Computed values

Task: estimate the r2SCAN ΔSCF result for a defect pair of substitutional aluminum on the gallium site and substitutional tin on the gallium site in beta-gallia (space group No. 12) (charge +1, on the Ga site with 6 O at 1.94 to 2.07 Å, atom: Sn with 6 O at 2.01 to 2.11 Å, part of the defect) (remark: such values missed their lab check, which had only other elements).
Answer: Sn 3d core-level binding energy shift relative to substitutional Sn on the Ga site in charge state +1 0.03 eV, initial-state contribution to the Sn 3d core-level shift relative to substitutional Sn on the Ga site in charge state +1 0.02 eV and final-state contribution to the Sn 3d core-level shift relative to Sn on the Ga site in charge state +1 0.01 eV

Q: What does r2SCAN give for Cr_Si at the C core of the vacancy-type Frank partial in carborundum (space group No. 186) (4H, 1/4[0001] Burgers vector, ⟨11-20⟩ line, (0001) fault, lowest core configuration found, one defect per 12.3 Å of dislocation line)?
A: The nearest-neighbor distance of Cr at the dislocation core, charge state 0 is 1.90 Å, the q_Löwdin(Cr) at the dislocation core, defect charge q = 0 is 1.08 e, the local magnetic moment of Cr at the dislocation core, charge state 0 (Hirshfeld partitioning) is 2.21 μB, the distance from the dislocation core center to the most stable site, q = 0 is 2.3 Å and the excess Voronoi cell volume in the defect-free core at its preferred segregation site (charge state 0) is 10.4 %.

Q: What does PBEsol on HSE06 geometries give for a defect pair of substitutional indium on the hafnium site and a copper interstitial in monoclinic hafnium dioxide (space group No. 14) (charge +1, spin 1/2, about C1 symmetry, nucleus: Cu with 4 O at 1.90 to 1.93 Å, 1 In at 2.51 Å and 1 Hf at 2.58 Å, part of the defect and with the most spin)?
A: The integrated spin magnetization in the atom's Voronoi volume is 0.519 electrons.

Task: estimate the r2SCAN+rVV10 result for the reaction Ga(CO)* + CO(g) → Ga(CO)2* at a top Ga atom (originally bonded to 5 F) on GaF₃(01-12), fivefold site (2.01 nm² surface cell) (remark: not checked against measurements; a state may be metastable).
Answer: reaction energy of the ligand uptake step 1.57 eV

Task: estimate the r2SCAN result for N-doped Pca2₁ Hf₀.₅Zr₀.₅O₂ with N substituting on 3.12% of the anion sublattice and compensating O vacancies on 1.56% of O sites (film orientation (111), biaxial strain -2%, alloy model: one Hf₁₆Zr₁₆O₆₁N₂ SQS, domain state: single, tensor axes: 1 = long axis, 3 = P direction from the fluorite reference) (remark: not checked against measurements).
Answer: piezoelectric coefficient e33 -1.31 C m⁻², piezoelectric coefficient e31 -1.12 C m⁻², piezoelectric coefficient e32 -1.53 C m⁻², piezoelectric coefficient e15 -0.11 C m⁻² and piezoelectric coefficient e24 0.74 C m⁻²

Task: estimate the rev-vdW-DF2//r2SCAN+rVV10 result for the ligand transfer F* + Sn(CH3)4 → CH3* + SnF(CH3)3, which hands CH3 to a top Li atom (originally bonded to 5 F) on (100)-oriented LiF surface (1.18 nm² surface cell) (remark: not checked against measurements).
Answer: pre-reaction adsorption energy, negative for a bound state -0.28 eV, overall reaction energy, separated reactants to separated products 2.46 eV, ΔE from separated reactants to adsorbed products, prior to desorption 2.07 eV and E_des(product) 0.39 eV

Q: What does PBEsol give for antipolar orthorhombic (Pbca) Hf0.5Zr0.5O2 with Mg on 6.25% of the cation sites and compensating vacancies on 3.12% of the O sites (clamped to the polar phase's (001) plane at 0% biaxial strain, in its own lowest orientation, one quasi-random Hf15Zr15Mg2O62 cell) (remark: not checked against measurements)?
A: The pseudocubic lattice parameter, shortest axis is 5.040 Å, the pseudocubic lattice parameter bpc, with apc ≤ bpc ≤ cpc is 5.067 Å and the longest pseudocubic lattice parameter is 5.214 Å.

Q: What does r2SCAN+rVV10 give for polar orthorhombic (Pca21) Hf0.75Zr0.25O2 with Al on 6.25% of the cation sites and compensating vacancies on 1.56% of the O sites (stress-free, one quasi-random Hf23Zr7Al2O63 cell) (remark: not checked against measurements)?
A: The bulk modulus (Voigt–Reuss–Hill average) is 202 GPa and the polycrystalline shear modulus in the Hill approximation is 93 GPa.

Task: estimate the r2SCAN result for an antimony interstitial in gallium(III) phosphide (in the most stable geometry along its diffusion pathway) (remark: a rival form or path lies close; not checked against measurements).
Answer: relaxation volume at charge +1, Fermi level at the top of the valence band 37.3 Å3 and charge-state +1 relaxation volume, Fermi level pinned to the conduction band edge 34.2 Å3

Task: estimate the PBE0-D3(BJ)//ωB97X-D3(BJ) result for the gas-phase conversion of TiH₃Br to TiH₄ via protonolysis by H₂ with release of HBr (remark: the same calculation in ωB97M-V missed its lab check on transition metals' reaction enthalpies).
Answer: molar reaction enthalpy ΔrH at T = 298 K 200.8 kJ mol⁻¹

Q: What does harmonic transition-state theory on r2SCAN+rVV10//rev-vdW-DF2 give for dissociation of adsorbed Si₂H₆ into 2 adsorbed SiH₃ on the Si-terminated Mo₃Si(110) surface precovered with 7.4 Br per nm² (surface cell area 1.35 nm²) (remark: the same calculation in rev-vdW-DF2 missed its lab check on clean surfaces' barriers; the layer rearranges into a higher form than its reference, and a lower one may exist; an adsorbed state may be short-lived; the saddle has no imaginary mode on a rigid slab; the saddle is mainly another motion than the bond's breaking)?
A: The log10 of the reverse reaction rate per site in s⁻¹ at unit coverages and 300 °C is -11.0.

Q: What does harmonic transition-state theory on optB88-vdW//rev-vdW-DF2 give for HBr* decomposition into Br* + H* on molybdenum/silicon-terminated tetragonal MoSi₂(110) (remark: the same calculation in rev-vdW-DF2 missed its lab check on barriers; the saddle is mainly another motion than the bond's breaking)?
A: The base-10 logarithm of the forward reaction rate constant in s⁻¹ at 200 °C is 12.5, the base-10 logarithm of the forward reaction rate constant in s⁻¹ at 300 °C is 12.6, the base-10 logarithm of the forward reaction rate constant in s⁻¹ at 400 °C is 12.7, the log10 of the reverse reaction rate per site in s⁻¹ at unit coverages and 300 °C is 1.1 and the log10 of the probability of reaction per surface impingement from the gas at 300 °C is 0.0.

Task: estimate the ωB97X-D3(BJ) result for the pre-reaction complex of the gas-phase protolysis HfCl₃F + HF → HfCl₂F₂ + HCl (multiplicity: singlet).
Answer: entropy with respect to the infinitely separated reactants (298 K, 1 bar) -122.3 J/(mol K) and sum of Hirshfeld charges on the atoms of the first reactant -0.13 e

Task: estimate the RPBE//r2SCAN+rVV10 result for the etch step (*NH)SiF3 + H2O(g) → *NH2 + SiF3(OH)(g) (H2O breaking the last Si-N back bond) on α-cristobalite SiO₂(101) surface with 4.9 single silanols/nm² (1.63 nm² surface cell) (remark: not checked against measurements; the reference surface relaxed to a lower form).
Answer: pre-reaction adsorption energy (negative = favorable) -0.40 eV, overall reaction energy (isolated reactants to isolated products) -0.33 eV, ΔE_rxn (separated reactants → separated products, best site found) -0.41 eV and reaction energy before product desorption (relative to isolated reactants) -0.81 eV

Task: estimate the HSE06 + transition-state theory with a kT/h prefactor result for a regular In-O bond near the interface of Al2O3 on cation-terminated In0.5Ga0.5As(001) (0.5 Å into the amorphous Al2O3 from interface 1, the upper cation-terminated (001) face of In0.5Ga0.5As against Al2O3, total charge 0, reaction: among the atoms of In-O + H2, a step that breaks As-In, As-In, Ga-O, In-O and H-H and forms In-O, In-O, Ga-H and O-H) (remark: one path at one site in one model; a more direct path may be much lower; not checked against measurements).
Answer: log₁₀ of the forward reaction rate (s⁻¹) including zero-point energy at 125 °C 6.4 and log₁₀ of the forward reaction rate (s⁻¹) including zero-point energy at 400 °C 9.3

Q: What does HSE06 on r2SCAN geometries give for an O atom (bonded to 4 Zn; 2.69 Å from the defect) at an O vacancy holding one H (charge +1; as H on metal; the missing O was bonded to 1 Ga and 3 Zn; nearest metals Ga at 1.8 Å, Zn at 2.1 Å, Zn at 2.6 Å, Zn at 2.8 Å and Ga at 3.2 Å) in amorphous ternary oxide containing gallium and zinc in a mole ratio of 1 to 5 (remark: such values missed their lab check; a learned potential made the glass)?
A: The ¹⁷O C_Q is -3.13 MHz.

Task: estimate the transition-state theory on PBEsol result for an isolated Zr adatom at the B-type step (triangular microfacet) on Ru(0001) (remark: the same calculation in r2SCAN+rVV10 missed its lab check on barriers).
Answer: hop-over (roll-over) step-descent rate per path at 25 °C 6e-05 s⁻¹, hop-over (roll-over) step-descent rate per path at 100 °C 0.13 s⁻¹, hop-over (roll-over) step-descent rate per path at 250 °C 820 s⁻¹ and hop-over (roll-over) step-descent rate per path at 400 °C 110000 s⁻¹

Q: What does r2SCAN give for cleavage fracture on a (111) plane decorated with Ge_Si substitutional defects in elemental silicon (space group No. 227) (Ge areal density 7.8 nm⁻², i.e. 1 per 2D primitive cell, uncharged cell, interlayer spacing 2.36 Å at the cut)?
A: The maximum atomic moment m_max at a rigid cleavage opening of 1.4 Å is 0.13 μB, the maximum atomic moment m_max at a rigid cleavage opening of 2.2 Å is 0.29 μB and the largest site magnetic moment with the two halves moved rigidly far apart is 0.31 μB.

Task: estimate the ωB97M-V/C-PCM//B3LYP-D4 result for the aqueous cleavage of the In-O bond of In(OH)2(H2O)-OSi(OH)3 (a cluster model of a silicate of In) by acid hydrolysis with H3O⁺ (3 further explicit waters, etchant at 1 mol/L, hydrolysis) (remark: this method missed its lab check; includes the metal's uptake of water; the metal may hold too few waters; forms with a further bridge, which can be much lower, were left out).
Answer: free energy of the product complex with respect to the isolated reactants at 25 °C -52.0 kJ mol⁻¹

Task: estimate the LAK on r2SCAN+rVV10 geometries result for HfS₂ (P-3m1) with Ta replacing 4.17% of the Hf atoms, i.e. 6.2×10²⁰ Ta atoms per cm³ (no SOC, bulk layered, periodic neutral dopants at the undoped r2SCAN+rVV10 lattice constants, -3m site) (remark: not checked against measurements; another form is close in energy, and other methods may prefer it).
Answer: total magnetic moment per dopant 1 μB, spin magnetic moment at the Ta site 0.48 μB and magnetization on the sites adjacent to Ta -0.01 μB

Task: estimate the HSE06 result for a defect pair of substitutional molybdenum on the indium site and an indium vacancy defect in cubic indium sesquioxide (charge +1, spin 1/2, on the In site with 6 O at a mean 2.18 Å and the In site with 6 O at a mean 2.19 Å, about C1 symmetry, nucleus: O with 4 In at 2.16 to 2.22 Å, 2.66 Å from the atom with the most spin) (remark: this charge is never the stable one; the sign means little, as η is near 1).
Answer: quadrupolar coupling constant χ of oxygen-17 -1.40 MHz and asymmetry of the EFG tensor 0.93

Q: What does r2SCAN give for an added Ru atom in a-WO₃ (charge state +1, averaged over the lowest-energy site in each cell) (remark: a learned potential made the glass; charge or spin leaves the guest in some cells)?
A: The atoms-in-molecules (AIM) charge on Ru is 1.48 e and the N↑ − N↓ is 1 μB.

Q: What does HSE06 on r2SCAN geometries give for an O atom (bonded to 4 Zn at 1.92 to 2.12 Å) in amorphous ternary oxide containing indium and zinc in a mole ratio of 1 to 3 (non-defective cell, melt-quench realization 7) (remark: such values missed their lab check; a learned potential made the glass)?
A: The ¹⁷O C_Q is 1.83 MHz.

Task: estimate the LC-ωPBE-D3(BJ)/SMD//B3LYP-D4 result for hydrolysis of the Si–O bond in the SiO₂ cluster model Si(OSiH₃)(OH)₂-OSiH₃ by H2O in aqueous solution (microsolvated by 6 additional waters, in pure water, associative channel) (remark: this method missed its lab check; in ωB97M-V/SMD it lies below a neighboring minimum, so is no barrier from that side).
Answer: free energy of TS1 (Si–O formation with H transfer) relative to the isolated reactants at 25 °C 70.2 kJ mol⁻¹ and ΔG(TS3, Si–O cleavage) vs. separated reactants at 25 °C 68.6 kJ mol⁻¹